Calculated properties

## YMoN3 (space group Cmcm)
PET-OMAD-S (machine-learned potential) results
formation energy: -1.0 eV per atom